Calculated properties

Formula, Symmetry, Case, Theory, out-of-plane strain ε⊥ for the (0001) orientation [%]
KNaCl2, P-3m1, +1.5% biaxial strain in the (0001) plane, DFT-PBE, -0.688
ordered Hf0.5Zr0.5N, R-3m, (0001)-plane biaxial strain: -0.75%, DFT-PBEsol, 0.645
ordered Sn0.5Ge0.5, R3m, (0001)-plane biaxial strain: -0.8%, DFT-PBEsol, 0.472
Ba2Hf2P3Cl3, P-6m2, (0001)-plane biaxial strain: -1.5%, DFT-PBEsol, 0.536
TaWMo2Se8, P-6m2, -1.6% biaxial strain in the (0001) plane, PBE+D3(BJ), 0.598
Sn3SeTe2, P-3m1, (0001)-plane biaxial strain: +1.2%, DFT-PBEsol, -1.303
Be5Sc, P6/mmm, (0001)-plane biaxial strain: -1.5%, DFT (r2SCAN), 0.562
TaMo3S8, P-6m2, (0001)-plane biaxial strain: +4.5%, PBE+D3(BJ), -1.234
ZrSiC2, P63mc, (0001)-plane biaxial strain: -0.75%, DFT-PBE, 0.385
Pt6GeSi2, P-62m, (0001)-plane biaxial strain: +1%, DFT-PBE, -1.652
TaMoSe2Te2, P3m1, (0001)-plane biaxial strain: +1.6%, rev-vdW-DF2, -0.694
AlBN2, P3m1, (0001)-plane biaxial strain: -2%, DFT-PBEsol, 0.590
LiMgZnMn3O8, R3m, (0001)-plane biaxial strain: -0.75%, DFT-PBEsol, 0.536
CuPt-ordered Ga2PAs, R3m, +1% biaxial strain in the (0001) plane, DFT-PBEsol, -0.440
CuZnSe2, R3m, (0001)-plane biaxial strain: -2%, DFT (r2SCAN), 1.726
In4PAsSb2, P3m1, -1.5% biaxial strain in the (0001) plane, DFT (r2SCAN), 0.793